When tungsten on the gallium site with added fluorine near the interface of a-Al2O3 on a-InGaZnO4 (d_int = 0.5 Å (in a-InGaZnO4, from interface #1)) is calculated with HSE06 (remark: one site in one model; this method missed its lab check), the isotropic W-183 hyperfine coupling constant of the atom with the largest spin density, charge state +1 is 29.7 MHz.